Simulation summary

Task: estimate the r²SCAN result for NiAs-type chromium antimonide (P63/mmc, hexagonal) (no spin).
Answer: density of states within about 0.2 eV of the Fermi level 1.090 states/eV per atom and energy relative to the ferromagnetic start 1150 meV per Cr atom

Q: What does MACE-MPA-0 (machine-learned potential) give for MnSnSe3 (R3, rhombohedral)?
A: The volume is 24.9 Å³/atom.

Q: What does r²SCAN give for TiTaAl2 (C2/m, monoclinic) (+1.5% uniaxial strain along [010])?
A: The volume is 16.3 Å³/atom.

Q: What does vdW-DF-cx give for Hf2CN (R-3m, rhombohedral) (+3% uniaxial strain along [0001])?
A: The density of states within about 0.2 eV of the Fermi level is 0.230 states/eV per atom and the mean Fermi velocity is 9.011 10⁵ m/s.